A surface Ta atom (bonded to H and 5 N; 0.6 Å below the adsorbate-free surface's top heavy atom) beside intact adsorbed SiH(NMe2)3 on bare cubic TaN(100), distorted (coverage 0.65 per nm²) was studied in r2SCAN ΔSCF on r2SCAN+rVV10 geometries (remark: its lab check passed, but had no case like this; the thin slab distorts; the surface is metastable, as it has a lower form; the slab is probably too thin, so it may be 0.4 eV off), where its XPS chemical shift of Ta 4f7/2 from the substrate component equals -0.17 eV, its initial-state contribution to the substrate-referenced tantalum 4f7/2 binding-energy shift equals -0.32 eV and its final-state contribution to the Ta 4f7/2 core-level shift relative to the substrate peak equals 0.15 eV.